Simulation summary

At the rSCAN level, a (0 1 0)-oriented Al₄P₃As surface (Cm, No. 8) (thickness t = 7.8 Å) shows an electron affinity χ of 4.39 eV.
According to PBE+D3(BJ), In₃GaN₄ (P4̄3m, No. 215) (remark: doubtful: it includes the strain energy of another functional's geometry) has an E_mix (ref. GaN and InN, both F4̄3m) of 28.69 meV/atom.
Experimentally, SiO2 (amorphous) has a mean surface energy of 0.27 J/m² (surface enthalpy). At the PBE level, a (0 0 1) slab of low cristobalite (SiO₂) (thickness t = 8.8 Å) (remark: doubtful: it includes the strain energy of another functional's geometry) shows a surface energy of 1.90 J m-2.
At the PBE+D3 level, InGaSSe (R3m, No. 160) shows a c33 of 34.11 GPa, a c44 of 10.59 GPa and a Poisson's ratio (Voigt–Reuss–Hill average) of 0.251.